DFT results

Task: estimate the r²SCAN result for TaOsB [Pmma].
Answer: shear modulus 146 GPa and Young's modulus 383 GPa

Q: What does PBEsol give for Fe3VN4 [P-43m]?
A: The shear modulus is 38 GPa and the Young's modulus is 110 GPa.

Q: What does PBEsol give for Gd4NiCr2TiO12 [P-1]?
A: The shear modulus is 89 GPa and the Young's modulus is 231 GPa.

Q: What does r²SCAN give for B2 AuZn [Pm-3m]?
A: The shear modulus is 23 GPa and the Young's modulus is 64 GPa.

Task: estimate the r²SCAN+U result for α-NiMoO4 [C2/m].
Answer: shear modulus 52 GPa and Young's modulus 138 GPa

Task: estimate the r²SCAN result for Ba2Mn3CuAs3Te [P4/nmm].
Answer: shear modulus 23 GPa and Young's modulus 59 GPa

Task: estimate the r²SCAN result for Lu3Sc2Al3O12 garnet.
Answer: shear modulus 92 GPa and Young's modulus 235 GPa

Q: What does r²SCAN+U give for RbCuCoF6 [P1]?
A: The shear modulus is 22 GPa and the Young's modulus is 55 GPa.

Q: What does r²SCAN give for FeIn2Te4 [Cm]?
A: The shear modulus is 13 GPa.

Task: estimate the r²SCAN+U result for Cu3O2 [I4_1/amd].
Answer: shear modulus 36 GPa and Young's modulus 99 GPa

Q: What does r²SCAN+rVV10 give for LiZn2GaSe4 [I-42m]?
A: The shear modulus is 25 GPa and the Young's modulus is 64 GPa.

Q: What does r²SCAN+rVV10 give for CaHgSn [Pnma]?
A: The shear modulus is 20 GPa and the Young's modulus is 53 GPa.

Q: What does r²SCAN+rVV10 give for orthorhombic ReO2?
A: The shear modulus is 168 GPa and the Young's modulus is 425 GPa.

Q: What does r²SCAN give for ZrRuO4 [P2_12_12]?
A: The shear modulus is 79 GPa and the Young's modulus is 213 GPa.

Task: estimate the r²SCAN+U result for MnFe(PO4)2 [Pmc2_1].
Answer: shear modulus 47 GPa and Young's modulus 111 GPa

Task: estimate the r²SCAN+U result for Li3MnO4 [Pmn2_1].
Answer: shear modulus 35 GPa and Young's modulus 90 GPa

Q: What does r²SCAN+U give for MnFeBO4 [Pnma]?
A: The shear modulus is 96 GPa and the Young's modulus is 247 GPa.

Task: estimate the r²SCAN result for Zr3Nb2Ge3 [Cmcm].
Answer: shear modulus 71 GPa and Young's modulus 184 GPa

Task: estimate the r²SCAN result for PtGaO2 [R-3m].
Answer: shear modulus 95 GPa and Young's modulus 249 GPa

Task: estimate the r²SCAN result for CaCl2 [Fm-3m].
Answer: shear modulus 15 GPa and Young's modulus 40 GPa

Q: What does r²SCAN+rVV10 give for Zn2SnSb2Te [P3m1]?
A: The shear modulus is 24 GPa and the Young's modulus is 63 GPa.

Q: What does r²SCAN give for Ni4Al6O15(BO3) [Pm]?
A: The shear modulus is 107 GPa and the Young's modulus is 269 GPa.

Q: What does r²SCAN+U give for MnWO4 [I4_1md]?
A: The shear modulus is 46 GPa and the Young's modulus is 123 GPa.

Task: estimate the r²SCAN+U result for Co5AsO8 [C2/m].
Answer: shear modulus 66 GPa and Young's modulus 175 GPa

Task: estimate the r²SCAN result for NiTeO3 [Pnma].
Answer: shear modulus 67 GPa and Young's modulus 169 GPa

Task: estimate the r²SCAN result for Mn3CdN [Pm-3m].
Answer: shear modulus 84 GPa and Young's modulus 206 GPa

Task: estimate the r²SCAN result for orthorhombic CoP.
Answer: shear modulus 118 GPa and Young's modulus 296 GPa

Task: estimate the r²SCAN result for Zr6Ta2NbC2N7 [R3m].
Answer: shear modulus 179 GPa and Young's modulus 443 GPa

Task: estimate the r²SCAN+rVV10 result for arsenopyrite-type RuSbS.
Answer: shear modulus 99 GPa and Young's modulus 243 GPa

Task: estimate the r²SCAN result for Mg2NbN3 [Cc].
Answer: shear modulus 124 GPa and Young's modulus 296 GPa

Q: What does r²SCAN+rVV10 give for Ag2ZnSiS4 [Pc]?
A: The shear modulus is 19 GPa and the Young's modulus is 53 GPa.

Q: What does PBEsol give for TbMo2Fe10 [Immm]?
A: The shear modulus is 81 GPa and the Young's modulus is 209 GPa.